Computed values

GGA-PBEsol run on LaY5Bi6 (C2/m), -2.4% uniaxial strain along [100] finished: V/N = 30.9 Å3/atom
r²SCAN run on In₂Al₄PSb₅ (Cm, no. 8), -1.2% equibiaxial strain in (001) finished: V/N = 29.2 Å3/atom